{"compound": "Ti2FeIr2PtAl2", "space_group": "P-4m2", "method": "DFT-LDA", "near-Fermi-level density of states (DOS, window half-width ≈ 0.2 eV) [states/eV per atom]": 0.398, "maximum site-projected spin moment [Bohr magnetons]": 0.000}
{"compound": "SnPb3CGe3", "space_group": "P3m1", "method": "DFT-LDA", "near-Fermi-level density of states (DOS, window half-width ≈ 0.2 eV) [states/eV per atom]": 0.204}
{"compound": "CaMgZn2Al intermetallic", "space_group": "I-4m2", "system": "(001) biaxial strain, ε = -0.75%", "method": "DFT (PBEsol)", "near-Fermi-level density of states (DOS, window half-width ≈ 0.2 eV) [states/eV per atom]": 0.499, "ΔE vs. the undeformed cell [meV per atom]": 0.804, "average in-plane stress (σ_xx + σ_yy)/2 (tensile > 0) [GPa]": -0.629}
{"compound": "CaAlF6", "space_group": "Fm-3m", "system": "-0.75% uniaxial strain along [111]", "method": "TPSS", "near-Fermi-level density of states (DOS, window half-width ≈ 0.2 eV) [states/eV per atom]": 1.416}